Formula & Symmetry & Theory & E − E(P4/nmm) [meV/atom] \\
\hline
TiAg2 & I4/mmm & PET-OMat-S (machine-learned potential) & 88.95 \\